Simulation summary

Calculations on SnSi3O8 (space group R3m, no. 160) with PBEsol yield a formation energy of -2.4 eV atom⁻¹.